Simulation summary

formula & case & functional & remark & result \\
\hline
S-covered Au(100) at a coverage of 8.9 S atoms/nm², starting from the clean surface & reaction 1/2 S2(g) → S(surface), surface area of 1.34 nm² per cell & rev-vdW-DF2//r2SCAN+rVV10 & r2SCAN+rVV10 missed its lab check; a rebuilt layer, which a real surface needn't reach & mean reaction energy (from zero up to this coverage) -1.00 eV; mean reaction energy (from 5.9 per nm² up to this coverage) -0.64 eV \\
Ge(111) with a full H monolayer, one per outermost Ge, plus 0.8 adsorbed O per nm² & reaction H2O(g) → O(surface) + H2(g), surface area of 1.25 nm² per cell & r2SCAN+rVV10 & this method missed its lab check on metals & mean reaction energy (from zero up to this coverage) -0.04 eV \\
Br-covered Nb(110) at a coverage of 9.8 Br atoms/nm², starting from the clean surface & reaction Br(g) → Br(surface), surface area of 0.92 nm² per cell & RPBE//r2SCAN+rVV10 & r2SCAN+rVV10 missed its lab check & mean reaction energy (from zero up to this coverage) -3.06 eV \\
rearranged form of fluorinated α-Al2O3(1-102), with terminal F and bridging F, after replacing 1.6 O per nm² by 2 F each & reaction O(surface) + 2 HF(g) → 2 F(surface) + H2O(g), surface area of 1.22 nm² per cell & RPA@PBEsol//r2SCAN+rVV10 & not checked against measurements; a rebuilt layer, which a real surface needn't reach & mean reaction energy (from zero up to this coverage) -1.72 eV \\
I-substituted H/4H-SiC(0001) (one H atop each outermost Si, 6.1 H per nm² replaced) & reaction H(surface) + HI(g) → I(surface) + H2(g), surface area of 0.98 nm² per cell & RPA@PBEsol//r2SCAN+rVV10 & r2SCAN+rVV10 missed its lab check on metals; on the hexagonally stacked one of this polytype's two terraces & mean reaction energy (from zero up to this coverage) -0.44 eV \\
Br-covered Al(100) at a coverage of 9.4 Br atoms/nm², starting from the clean surface & reaction Br(g) → Br(surface), surface area of 1.27 nm² per cell & RPBE//r2SCAN+rVV10 & r2SCAN+rVV10 missed its lab check; a rebuilt layer, which a real surface needn't reach & mean reaction energy (from zero up to this coverage) -2.62 eV \\
H-adsorbed GaN(10-10) (θ = 12.2 H/nm², initially adsorbate-free surface) & reaction 1/2 H2(g) → H(surface), surface area of 0.99 nm² per cell & (RPA+rSE)@PBEsol//r2SCAN+rVV10 & not checked against measurements & mean reaction energy (from zero up to this coverage) -0.83 eV \\
N-adsorbed NiAl(110) (θ = 4.3 N/nm², initially adsorbate-free surface) & reaction 1/2 N2(g) → N(surface), surface area of 0.92 nm² per cell & rev-vdW-DF2//r2SCAN+rVV10 & r2SCAN+rVV10 missed its lab check; a rebuilt layer, which a real surface needn't reach & mean reaction energy (from zero up to this coverage) -0.33 eV; mean reaction energy (from 1.1 per nm² up to this coverage) -0.32 eV \\
Cl-covered Co(0001) at a coverage of 9.5 Cl atoms/nm², starting from the clean surface & reaction 1/2 Cl2(g) → Cl(surface), surface area of 0.63 nm² per cell & rev-vdW-DF2//r2SCAN+rVV10 & r2SCAN+rVV10 missed its lab check & mean reaction energy (from zero up to this coverage) -1.94 eV; mean reaction energy (from 6.3 per nm² up to this coverage) -1.11 eV \\
fluorinated anatase TiO2(001) slab with 4.7 terminal F nm⁻², in which 0.8 O nm⁻² have been exchanged, each for 2 F & reaction O(surface) + F2(g) → 2 F(surface) + 1/2 O2(g), surface area of 1.28 nm² per cell & RPBE//r2SCAN+rVV10 & not checked against measurements; a rebuilt layer, which a real surface needn't reach & mean reaction energy (from zero up to this coverage) -3.88 eV \\
initially bare ZrN(100), after adsorbing 7.2 I per nm² & reaction I(g) → I(surface), 0.84 nm² cell & r2SCAN+rVV10 & not checked against measurements & mean reaction energy (from zero up to this coverage) -3.13 eV \\
Br-covered Si(111) at 11.7 Br atoms/nm², starting from the clean (2×2) reconstruction with adatoms and rest atoms & reaction 1/2 Br2(g) → Br(surface), surface area of 1.53 nm² per cell & r2SCAN+rVV10 & this method missed its lab check on metals; a rebuilt layer, which a real surface needn't reach; this coverage is unstable against its neighbours, or a lower structure was missed & mean reaction energy (from zero up to this coverage) -1.80 eV; mean reaction energy (from 10.4 per nm² up to this coverage) 0.20 eV \\
initially bare rutile GeO2(110) surface at HCl coverage of 5.6 nm⁻² & reaction HCl(g) → HCl(surface, split or whole), surface area of 1.07 nm² per cell & r2SCAN+rVV10 & not checked against measurements; sensitive to the slab's thickness & mean reaction energy (from zero up to this coverage) -1.25 eV; mean reaction energy (from 3.7 per nm² up to this coverage) -0.49 eV \\
rearranged form of bare C54-TiSi2(001), after adsorbing 15.3 Br per nm² & reaction HBr(g) → Br(surface) + 1/2 H2(g), 1.57 nm² cell & rev-vdW-DF2//r2SCAN+rVV10 & not checked against measurements; a lower structure may exist; a rebuilt layer, which a real surface needn't reach; r2SCAN+rVV10's magnetism here may be an artefact & mean reaction energy (from zero up to this coverage) -1.04 eV \\
Br-substituted SrO-terminated tetragonal SrTiO3(001), initially bare, with 2.5 O per nm² each swapped for 2 Br & reaction O(surface) + Br2(g) → 2 Br(surface) + 1/2 O2(g), surface area of 1.21 nm² per cell & r2SCAN+rVV10 & not checked against measurements; a rebuilt layer, which a real surface needn't reach & mean reaction energy (from zero up to this coverage) -1.83 eV \\
F-covered Pd(111) at a coverage of 11.4 F atoms/nm², starting from the clean surface & reaction 1/2 F2(g) → F(surface), surface area of 0.79 nm² per cell & rev-vdW-DF2//r2SCAN+rVV10 & r2SCAN+rVV10 missed its lab check; a rebuilt layer, which a real surface needn't reach; its electronic state is in doubt; r2SCAN+rVV10's magnetism here may be an artefact & mean reaction energy (from zero up to this coverage) -1.97 eV; mean reaction energy (from 7.6 per nm² up to this coverage) -1.79 eV \\
initially bare rutile SnO2(110) surface at HF coverage of 2.3 nm⁻² & reaction HF(g) → HF(surface, split or whole), surface area of 1.29 nm² per cell & rev-vdW-DF2//r2SCAN+rVV10 & not checked against measurements; sensitive to the slab's thickness & mean reaction energy (from zero up to this coverage) -1.93 eV; mean reaction energy (from 1.6 per nm² up to this coverage) -1.88 eV \\
Br-covered W(110) at a coverage of 14.2 Br atoms/nm², starting from the clean surface & reaction Br(g) → Br(surface), surface area of 0.85 nm² per cell & RPBE//r2SCAN+rVV10 & r2SCAN+rVV10 missed its lab check; a rebuilt layer, which a real surface needn't reach & mean reaction energy (from zero up to this coverage) -2.07 eV \\
NH2-functionalized reconstructed α-cristobalite SiO2(101) after replacing 1.2 NH2 per square nanometre with F & reaction NH2(surface) + HF(g) → F(surface) + NH3(g), surface area of 1.63 nm² per cell & HSE06//r2SCAN+rVV10 & not checked against measurements; the surface is metastable, as it has a lower form & mean reaction energy (from zero up to this coverage) -0.87 eV; mean reaction energy (from 0.6 per nm² up to this coverage) -0.91 eV \\
initially bare Ag(111), after adsorbing 13.9 H per nm² & reaction H(g) → H(surface), 0.86 nm² cell & r2SCAN+rVV10 & this method missed its lab check & mean reaction energy (from zero up to this coverage) -2.16 eV \\
S-covered Ir(100) at a coverage of 0.9 S atoms/nm², starting from the clean surface & reaction S(g) → S(surface), surface area of 1.18 nm² per cell & RPBE//r2SCAN+rVV10 & r2SCAN+rVV10 missed its lab check & mean reaction energy (from zero up to this coverage) -5.36 eV \\
S-covered Rh(100) at a coverage of 0.9 S atoms/nm², starting from the clean surface & reaction H2S(g) → S(surface) + H2(g), surface area of 1.15 nm² per cell & r2SCAN+rVV10 & this method missed its lab check; its electronic state is in doubt & mean reaction energy (from zero up to this coverage) -3.15 eV \\
pristine monoclinic WO3(001) slab after swapping 3.7 O atoms per nm² for 2 Br atoms each & reaction O(surface) + 2 HBr(g) → 2 Br(surface) + H2O(g), surface area of 1.08 nm² per cell & RPBE//r2SCAN+rVV10 & not checked against measurements & mean reaction energy (from zero up to this coverage) 0.26 eV; mean reaction energy (from 2.8 per nm² up to this coverage) 0.00 eV \\
initially bare NbN(100), after adsorbing 20.6 H per nm² & reaction 1/2 H2(g) → H(surface), 0.78 nm² cell & rev-vdW-DF2//r2SCAN+rVV10 & not checked against measurements; a rebuilt layer, which a real surface needn't reach & mean reaction energy (from zero up to this coverage) -0.11 eV; mean reaction energy (from 15.5 per nm² up to this coverage) -0.16 eV \\